Q: What does RPBE give for Mo(110) with Ru on 1/4 of the lattice sites of the first layer (remark: the added element's arrangement is assumed)?
A: The E_vac − E_F is 4.41 eV.

Task: estimate the transition-state theory on HSE06-D3(BJ)//r2SCAN+rVV10 result for the reaction C3H9Si* + H2 → C3H10Si + H* at a full inhibitor layer of (dimethylamino)trimethylsilane (bound by SiMe3(NMe2) + H* → SiC3H9* + C2H7N; 2.8 per nm²) on amorphous SiO2 with 4.1 OH/nm² (1.45 nm² supercell, gas pressure 10 Pa) (remark: r2SCAN+rVV10 missed its lab check on layers' densities and losses; one patch of a glass that a learned potential made; the loss may only thin the layer; the slab has a lower form).
Answer: log10 of the site-normalised net rate (s⁻¹) at 150 °C, parallel reactions not considered -26.7, log10 of the site-normalised net rate (s⁻¹) at 250 °C, parallel reactions not considered -21.1, log10 of the site-normalised net rate (s⁻¹) at 350 °C, parallel reactions not considered -17.2 and log10 of the site-normalised net rate (s⁻¹) at 450 °C, parallel reactions not considered -14.4